DFT results

With r²SCAN, we obtain for AcTe (space group P63/mmc) a flat-surface absorptance averaged over the solar spectrum of 49 % and a visible light transmittance of a film 200 nm thick of 1 %. Calculations on HfTiMo (space group Imma) with r²SCAN yield a calculated density of 9.85 g cm⁻³, a crystal binding energy relative to isolated atoms of 5.62 eV atom⁻¹ and a density of states at the Fermi level of 1.326 per eV per atom. Calculations on K2NbSbO6 (space group Fm-3m) with GGA-PBEsol yield an E_f of -2.12 eV atom⁻¹. With GGA-PBEsol, we obtain for Mg4Al4Si3 (space group Immm) a net magnetization of 0.00 μ_B/atom. Calculations on K2Na2PtH6 (space group R-3m) with r²SCAN yield an E_f of -0.34 eV atom⁻¹. In the lab, ZnSb (Pbca) shows a formation enthalpy of -14.6 kJ/mol. Calculations on orthorhombic ZnSb (space group Pbca) with r²SCAN yield an E_f of -0.07 eV atom⁻¹. Calculations on silver(I) nitrate (space group P-421m) with r2SCAN+rVV10 yield a net magnetization of 0.00 μ_B/atom. With r²SCAN, we obtain for Sn12As2P7 (space group P-3m1) a calculated density of 5.99 g cm⁻³, a crystal binding energy relative to isolated atoms of 3.27 eV atom⁻¹ and a density of states at the Fermi level of 0.295 per eV per atom. With r2SCAN+rVV10, we obtain for Tl2ZnS4 (space group P21/m) a volume per atom of 24.0 A^3/atom. With PBEsol, from the optical spectrum, we obtain for MgZrSi (space group Pnma) (wavelength: 633, thickness: 10) an intraband plasma frequency of 2.42 eV. Calculations on La3Tl5 (space group Cmcm) with r2SCAN+rVV10 yield an E_f of -0.56 eV atom⁻¹. Calculations on BaIr2BP (space group I4mm) with isotropic Eliashberg theory in r2SCAN yield an isotropic Eliashberg T_c of 0.0 K.